compound, system, functional, remark, lattice thermal conductivity at 300 K (free paths limited by boundaries to 20 nm) [W/(m K)], lattice thermal conductivity at 300 K (free paths limited by boundaries to 100 nm) [W/(m K)], lattice thermal conductivity at 300 K (free paths limited by boundaries to 1000 nm) [W/(m K)]
4H-silicon carbide, "Mo replacing Si (MoSi), 4H polytype, quasi-cubic (k) Si site, charge +1, 1 unpaired electron, no free-carrier scattering, 1e20 defects/cm³, averaged over directions", HSE06 (partly with r2SCAN force constants) + T-matrix and Boltzmann transport, "the same calculation in r2SCAN missed its lab check on dopants that give free carriers; the defect's scattering is probably a little low; leaves out scattering by the defect's spin or reorientation; rough, as its electronic state depends on the k-points; the force constants are rough", 24.9, 50.3, 79.7